Simulation summary

When a surface O atom (bonded to H and Si, and to Mg of the adsorbate; 0.2 Å below the adsorbate-free surface's top heavy atom) beside the adsorbed product of the step O-H* + O-Mg(C5H5)* → (O)2Mg* + CpH (earlier: MgCp2 binds at O-H and loses Cp as CpH) on am-SiO₂ with a surface OH concentration of 4.1 per nm² (coverage 0.69 per nm²) is calculated with r²SCAN+rVV10 (remark: one small patch, and a learned potential made the glass; the surface is metastable, as it has a lower form; the product may have lower forms), the interatomic distance between bonded O and H atoms is 0.96 Å, the interatomic distance between bonded O and Si atoms is 1.70 Å and the oxygen–magnesium bond distance to the adsorbate is 2.36 Å.